DFT results

Calculations on Ba2Sr3SnS6 (C2) with hybrid DFT (HSE06) yield a mixing energy relative to Ba5SnS6 and Sr5SnS6 in the C2/m structure of 8.873 meV atom⁻¹.

Calculations on monoclinic SnSr2Ba3S6 (C2) with DFT (r2SCAN) yield a mixing energy relative to Ba5SnS6 and Sr5SnS6 in the C2/m structure of 6.527 meV atom⁻¹.